Calculated properties

## Cu2Ti (Cmcm)
PBEsol results
net moment: 0.27 μB/atom

## HfCu2Te3 (C2/m)
HSE06 results
energy of formation: -0.64 eV/atom

## palmierite-type Nb2Ba3O8 (R-3m), biaxial ε_∥ = +0.5%, (0001) plane
PET-OMat-S+D3(BJ) (machine-learned potential) results
energy relative to the unstrained cell: 0.257 meV/atom
mean in-plane stress, positive in tension: 0.454 GPa

## NiTa6As2 (P-62m)
HSE06 results
energy of formation: -0.37 eV/atom